First-principles data

LiSbO2 (#14) by r2SCAN+rVV10 -> monolayer electron affinity 2.10 eV, monolayer thickness excluding van der Waals radii 5.35 angstrom, bulk interlayer spacing 8.83 angstrom, shortest distance between atoms in adjacent layers 3.92 angstrom
PaOTeBr (#160) by r2SCAN+rVV10 -> monolayer electron affinity 4.90 eV, monolayer thickness excluding van der Waals radii 4.30 angstrom, single-layer strain on separation from the parent crystal 0.0 %, bulk interlayer spacing 7.54 angstrom, shortest distance between atoms in adjacent layers 3.93 angstrom
SrSb2F12 (#2) by r2SCAN+rVV10 -> monolayer electron affinity 5.18 eV, monolayer thickness excluding van der Waals radii 7.66 angstrom, bulk interlayer spacing 8.59 angstrom, shortest distance between atoms in adjacent layers 2.76 angstrom
La2(C3H2O6)3·6H2O (#155) by r2SCAN+rVV10 -> monolayer electron affinity 2.11 eV, monolayer thickness excluding van der Waals radii 6.85 angstrom, single-layer strain on separation from the parent crystal -5.1 %, bulk interlayer spacing 7.00 angstrom, shortest distance between atoms in adjacent layers 1.69 angstrom
Bi2Sn3Te6 (R-3m) by r2SCAN+rVV10 -> monolayer electron affinity 4.24 eV, monolayer thickness excluding van der Waals radii 18.54 angstrom, single-layer strain on separation from the parent crystal -0.3 %, bulk interlayer spacing 21.40 angstrom, shortest distance between atoms in adjacent layers 3.87 angstrom
RhGeTe3 (#148) by r2SCAN+rVV10 -> monolayer electron affinity 4.35 eV, monolayer thickness excluding van der Waals radii 3.26 angstrom, single-layer strain on separation from the parent crystal -0.5 %, bulk interlayer spacing 6.66 angstrom, shortest distance between atoms in adjacent layers 4.05 angstrom
C12H10O12Pb3 (C2/c) by r2SCAN+rVV10 -> monolayer electron affinity 1.73 eV, monolayer thickness excluding van der Waals radii 8.08 angstrom, bulk interlayer spacing 9.68 angstrom, shortest distance between atoms in adjacent layers 2.46 angstrom
PbMo2O5(SeO3)2 (#2) by r2SCAN+rVV10 -> monolayer electron affinity 4.57 eV, monolayer thickness excluding van der Waals radii 5.93 angstrom, bulk interlayer spacing 6.47 angstrom, shortest distance between atoms in adjacent layers 2.80 angstrom